Calculations on an O vacancy near the interface of HfO2/SiO2 on Si(001) (model 2) (a-SiO2, 2.6 Å from interface 1 = upper Si(001) surface in contact with SiO2) with HISS (remark: one site in one model; shallow levels aren't counted) yield a stable charge state throughout the Si band gap of 0.00 e.
With HISS, we obtain for a regular Si atom (as a self-trapping site) near the interface of SiO2 on Si(001) (model 3) (3.4 Å from interface 2 in a-SiO2, coordinated by 4 O) (remark: one site in one model; shallow levels aren't counted) a stable charge state throughout the Si band gap of 0.00 e.
Calculations on a Si vacancy near the Si4O5N2/Si(001) interface (site with 4 bonded Si neighbours, 5.1 Å into Si from interface 1) with r²SCAN (remark: one site in one model; shallow levels aren't counted; a nearby site is lower; a lower state of another sort isn't counted) yield a stable charge state throughout the Si band gap of 0.00 e.